DFT results

Compound & System & Theory & Remark & Result \\
\hline
Co-doped m-HfO2 (P21/c), 9.38 cat% Co, with 4.69% compensating O vacancies & relaxed lattice parameters and positions (zero stress), one Hf29Co3O61 SQS, no configurational averaging & HSE06 on r2SCAN+rVV10 geometries & not checked against measurements & total energy relative to the ferroelectric orthorhombic phase (Pca21) -62.0 meV per formula unit \\
the reaction cyclo[C(CH2CH3)(SiI3)CHCHCHCH]* → cyclo[C(CH2CH3)(SiI2)CHCHCHCH]* + I* on Si-terminated IrSi(011) (axes b < a < c) & - & harmonic transition-state theory on optB88-vdW//rev-vdW-DF2 & the same calculation in rev-vdW-DF2 missed its lab check on barriers & log10(k1/s⁻¹), forward step, T = 200 °C 3.3; log10(k1/s⁻¹), forward step, T = 300 °C 5.2; log10(k1/s⁻¹), forward step, T = 400 °C 6.5; log10(k_rev/s⁻¹) at 300 °C, per site at unit coverages -13.6; log10 of the reactive uptake coefficient per gas-surface collision at T = 300 °C -0.1 \\